Simulation summary

Calculations on Pnnm PtO2(100) on Fd-3m Ge(110) with r2SCAN+rVV10 with HSE06 band edges yield a VBO (PtO2 relative to Ge) of -1.22 eV and a CBO (PtO2 relative to Ge) of 0.223 eV.
With r2SCAN+rVV10 with HSE06 band edges, we obtain for a La2Pd2O5(110) [P4_2/m]/ZnAl2O4(111) [Fd-3m] junction a VBO (La2Pd2O5 relative to ZnAl2O4) of 1.09 eV and a CBO (La2Pd2O5 relative to ZnAl2O4) of -2.08 eV.